We ran r2SCAN+rVV10 on orthorhombic Cs₂HgTiS₄ (Fddd) and found that its calculated least direct gap with spin-orbit coupling is 2.80 eV.
When Sc8Ru2Pd (Imm2) is calculated with DFT (r2SCAN), the mean interband ε2 from 800 to 2500 nm is 25.